DFT results

crystal & symmetry & functional & volume [Å³ per atom] \\
\hline
Na$_2$MgMnO$_4$ & P2/m & r2SCAN+U & 10.1 \\